Computed values

Formula & System & Method & Remark & O K-edge absorption cross section at the 1st of 4 peaks [Mb] & Cross section at the 2nd of 4 maxima in the O K-edge NEXAFS [Mb] & O K-edge absorption cross section at the 3rd of 4 peaks [Mb] & O K-edge XAS peak cross-section (peak 4 of 4) [Mb] \\
\hline
amorphous InGaZnO4 of low density (5.53 g/cm³) & O atom (neighbours Zn at 1.98 Å (which has 5 O), Zn at 1.99 Å (4 O), Zn at 2.04 Å (4 O), In at 2.05 Å (5 O)), defect-free, quenched sample 8, 1 eV broadening, energy scale calibrated to ZnO's measured peak & r2SCAN with a full core hole & not checked against measurements; a learned potential made the glass & 0.94 & 0.89 & 1.07 & 0.36 \\